## MgNiP2O7 (P1, No. 1)
HSE06 hybrid DFT results
remark: the magnetic order is undecided
net magnetization: 0.00 μB per atom

## Ag2CdSnTe4 (I-4, No. 82)
r2SCAN meta-GGA results
volume: 34.0 A^3/atom

## SrTh2B2O8 (R-3m, No. 166)
r2SCAN+rVV10 results
net magnetization: 0.00 μB per atom

## AlSbSe3 (Cmc2_1, No. 36)
rev-vdW-DF2 results
density ρ: 4.63 g/cc
energy relative to competing phases: 29 meV/atom